## monoclinic hafnium dioxide (space group P21/c), substitutional rhodium impurity at the hafnium site, charge +2, spin 3/2, about C1 symmetry, nucleus: O with 1 Rh at 2.13 Å and 3 Hf at 2.20 to 2.45 Å, 2.13 Å from the atom with the most spin
DD-PBE0 on HSE06 geometries results
remark: a lower, rearranged state exists
isotropic hyperfine parameter a for ¹⁷O: -4.56 MHz
¹⁷O dipolar hyperfine coupling T (A∥ = a_iso + 2T): -2.35 MHz
¹⁷O C_Q: -4.40 MHz
net unpaired spin inside the atomic Voronoi polyhedron: 0.067 electrons